Computed values

| crystal | symmetry | method | result |
|---|---|---|---|
| trigonal K₃Fe₂Sc(SeO₃)₆ | P-31m, #162 | r2SCAN | magnetic moment 0.0 μB/atom |
| rhombohedral PbPt₃O₇ | R-3, #148 | r2SCAN | bulk modulus 50 GPa |